DFT results

RPBE predicts that Ir_Mo in cubic molybdenum (Mo) (space group Im-3m) (remark: the same calculation in PBEsol missed its lab check) has a relaxation volume of -1.3 Å³, a slope of the formation energy with tensile biaxial strain in the (110) plane of 22 meV/% and a slope of the formation energy with tensile strain under uniaxial stress along [100] of 10 meV/%. binary-encounter-Bethe (BEB) theory on Hartree-Fock orbitals with an ωB97M-V threshold gives gaseous SiMe2(NEt2) (name: (diethylamido)dimethylsilicon) (remark: not checked against measurements) an electron-impact ionization rate coefficient (Maxwellian electrons, kT = 2 eV) of 1.2e-15 m³/s, an electron-impact ionization rate coefficient (Maxwellian electrons, kT = 3 eV) of 6e-15 m³/s, an electron-impact ionization rate coefficient (Maxwellian electrons, kT = 5 eV) of 3.2e-14 m³/s and an electron-impact ionization rate coefficient (Maxwellian electrons, kT = 10 eV) of 1.5e-13 m³/s. HSE06 on r2SCAN+rVV10 geometries predicts that a free-standing (110) slab of tetragonal (P42/nmc) HfO2 with 4 cation layers (symmetry-restricted bare slab, Miller indices for a 3.6 × 3.6 × 5.2 Å cell) (remark: not checked against measurements; keeps its phase only while its symmetry is held; the k-mesh can miss a band edge) has an electron affinity (from the bulk band edge, mean of both faces) of 2.84 eV. r2SCAN+rVV10 predicts that MoCl5 adsorbed on a full inhibitor layer of (3-aminopropyl)triethoxysilane (bound by APTES + H* → SiC7H18NO2* + C2H6O; 1.4 per nm²), less one molecule per cell, on a-SiO2 with an OH site density of 4.1 sites/nm² (surface cell area 1.45 nm²) (remark: not checked against measurements; one patch of a glass that a learned potential made; the slab has a lower form) has a molecular adsorption energy (negative if bound) of -1.48 eV. r2SCAN-D4//ωB97X-D3(BJ) predicts that the gas-phase dissociation Se(SiMe3)F → SeF + SiMe3 (remark: not checked against measurements) has a bond dissociation energy at 0 K of 3.25 eV. r2SCAN gives an added nitrogen atom in amorphous Ta36Si14N50 (in one cell, at the highest saddle of the easiest endless path, with nearby atoms Si 2.03, Ta 2.09, Ta 2.09, Si 2.19, Si 2.20, Ta 2.51 Å away, without zero-point energy) (remark: not checked against measurements; exchange with the host's own atoms wasn't searched, and may be easier; for H in metallic glasses such barriers are mostly above the measured ones; a learned potential made the glass) an activation energy of permeation (per atom, from N2 gas) of 1.12 eV and an activation energy of diffusion of 2.87 eV. r2SCAN gives an interstitial Ge atom in OSG (SiCOH) with two methyl groups per three Si atoms (total charge +2, E_F halfway between the band edges, sample mean over cells with the metal at each cell's lowest-energy site) (remark: not checked against measurements; the glass is a bond-switching model) a solution energy (against bulk Ge) of 4.80 eV and a solution energy (against a free Ge atom) of 0.92 eV. LDA predicts that Ca-doped wurtzite ZnS with Ca on 16.7% of cation sites (stress-free, Zn40Ca8S48 SQS supercell, one configuration) (remark: not checked against measurements) has a static permittivity perpendicular to c (at fixed strain) of 8.80, a static permittivity along c (at fixed strain) of 10.14, an optical permittivity perpendicular to c of 5.83 and an optical permittivity along c of 5.94. LDA predicts that wurtzite Al0.75Sc0.25N with Ca on 2.08% of the cation sites and Zr on 2.08% of the cation sites (stress-free, one quasi-random Al34Sc12ZrCaN48 cell) has a longitudinal sound speed along c at open circuit of 8.88 km/s. RPBE//r2SCAN+rVV10 predicts that the etch step *IrBr + *Br → IrBr2(g) (the Ir is an adatom, and takes Br from the terrace) on Ir(111) with 3.9×10¹⁴ cm⁻² Br adsorbed on the terrace (1.02 nm² supercell) (remark: not checked against measurements; its electronic state is in doubt) has a reaction energy (to the adsorbed products, before desorption) of -0.17 eV. PBE0-D3(BJ) predicts that the gas-phase reaction Hf(nPr)Cl3 → HfHCl3 + propene (remark: not checked against measurements) has a reaction enthalpy at 298 K of 139.6 kJ/mol and a reaction entropy at 298 K and 1 bar of 160 J/(mol K). rev-vdW-DF2 predicts that MoO(NH)(OH)Cl2 adsorbed on Mo/N-terminated β-Mo2N(001) has a net Bader charge on the adsorbate of -1.62 e, a work function change on adsorption (one adsorbate per 1.08 nm²) of 1.16 eV and a highest harmonic wavenumber of the adsorbate of 3669 cm-1. harmonic transition-state theory on r2SCAN+rVV10//rev-vdW-DF2 gives the reaction Pt(acac)* + H* → Pt* + Hacac* on Si-terminated PtSi(011) (axes b < a < c) (Hacac: acetylacetone (enol), acac: acetylacetonate) (remark: the same calculation in rev-vdW-DF2 missed its lab check on barriers; the barrier may be far too high, as the path may not begin at the reactant's lowest pose) a log10 of the forward rate constant in s⁻¹ (200 °C, per site at unit coverages) of -9.1, a log10 of the forward rate constant in s⁻¹ (300 °C, per site at unit coverages) of -4.9, a log10 of the forward rate constant in s⁻¹ (400 °C, per site at unit coverages) of -1.9 and a log10 of the backward rate constant in s⁻¹ (300 °C, per site at unit coverages) of 6.0. HSE06 ΔSCF on r2SCAN geometries gives an O atom (neighbours Ga at 1.82 Å (which has 4 O), Ga at 1.88 Å (6 O), Ga at 2.07 Å (5 O); 2.54 Å from the defect) at interstitial H (charge -1; as H on metal; nearest metals Ga at 1.8 Å, In at 2.0 Å, In at 2.7 Å, In at 3.0 Å and Ga at 3.0 Å) in amorphous In-Ga-Zn-O (In:Ga:Zn = 2:2:1) (remark: not checked against measurements; a learned potential made the glass; usually not the lowest form at this charge; without the cell's charged background, about 0.2 eV higher per unit of positive charge) a core-level O 1s binding-energy shift (relative to its element's mean in the defect-free film) of -0.08 eV. r2SCAN gives V_O near the SiO2/GaN interface on the polar faces of GaN (SiO2/GaN interface #1 (Ga-polar, (0001)), 3.6 Å on the amorphous SiO2 side, bonded to 2 Si) (remark: one site in one model; a nearby site is lower; a lower state of another sort isn't counted; not converged with the cell's size; the same calculation in HSE06 missed its lab check) a transition level above valence band of GaN (+2/0) of 1.74 eV. ωB97M-V//r2SCAN+rVV10 gives N2H4 on clean monoclinic ZrO2(-111) (undissociated, 0.75 molecules/nm²) an adsorption energy (negative if bound) of -1.96 eV. harmonic transition-state theory on optB88-vdW//rev-vdW-DF2 gives loss of one H atom from adsorbed SiH3CH3 to the surface, forming SiH2CH3* and H*, on Si-terminated WSi2(112) in the tetragonal phase (remark: the same calculation in rev-vdW-DF2 missed its lab check on barriers) a log10 of the forward rate constant in s⁻¹ (200 °C) of 7.9, a log10 of the forward rate constant in s⁻¹ (300 °C) of 8.5, a log10 of the forward rate constant in s⁻¹ (400 °C) of 8.9, a log10 of the backward rate constant in s⁻¹ (300 °C, per site at unit coverages) of -0.5 and a log10 of the reaction probability per collision from the gas (300 °C) of -3.1. RPBE//r2SCAN+rVV10 predicts that the reaction SbH3(g) → SbH2* + H* (dissociative adsorption) at neighbouring atoms of two dimers in one row (bare Si and bare Si) on bare Si(001)-2×1 surface (2.36 nm² supercell) (remark: not checked against measurements; a state with two lone dangling bonds may have a lower, spin-polarized form) has a reaction energy (from the separated reactants to the product) of -1.67 eV. r2SCAN+rVV10 gives HfCp2Me2 adsorbed on W(110), with half a layer of O in threefold hollows (2×1) (undissociated, 0.88 molecules/nm²) (remark: at best metastable, as a reacted form is lower in r2SCAN+rVV10) a deformation energy of the surface of 0.15 eV, a deformation energy of the adsorbate of 1.42 eV, an interaction energy of the deformed adsorbate and surface of -2.91 eV and a nonlocal dispersion term of the adsorption energy of -0.80 eV. RPBE//rev-vdW-DF2 gives the bond scission of adsorbed SiCl2(CH3)2 that gives SiCl(CH3)2* and Cl* on nickel (111) (remark: not checked against measurements) a reaction energy (each species adsorbed separately) of -0.54 eV. HSE06 on r2SCAN+rVV10 geometries gives a freestanding Hf0.5Zr0.5O2 membrane with (010) faces and 6 cation layers, derived from the centrosymmetric Pbcn polymorph (2 H2O adsorbed on each side of the slab per 26 Å² cell, Hf and Zr on alternating planes, indexed to a 4.9 × 5.7 × 5.2 Å bulk cell) (remark: not checked against measurements; it may have no barrier to the lower form; only metastable) an energy relative to the bulk monoclinic (P21/c) phase and free H2O at 0 K of 78.6 meV per cation. LDA on PBEsol geometries predicts that a random distribution of Si on the Ta sublattice of cubic tantalum monocarbide (TaC) (space group Fm-3m) (concentration 6% on the tantalum sublattice, 2.9 per 100 sites overall) has a density of states at the Fermi level of 0.28 states/(eV atom). optB86b-vdW on r2SCAN geometries gives Co diffusing by the vacancy mechanism in tetragonal titanium aluminum nitride TiAlN2 (space group I41/amd) (ordered alloy, substitutional on the N site, paired with a N vacancy) (remark: the same calculation in r2SCAN missed its lab check; a lower path may be missing; diffusion in real samples may be far faster) an activation energy of diffusion with equilibrium vacancies (against N2) of 6.35 eV. DD-PBE0 on HSE06 geometries predicts that a nearest-neighbor F_O–F_i pair in bixbyite indium(III) oxide (space group Ia-3) (charge +1, spin 1/2, about C1 symmetry, nucleus: In with 6 O at 2.11 to 2.21 Å, 4.52 Å from the atom with the most spin) (remark: the isotropic part lacks core polarization) has an isotropic ¹¹⁵In hyperfine coupling a of -187 MHz and an axial ¹¹⁵In hyperfine coupling b (A∥ = a + 2b) of 5.95 MHz.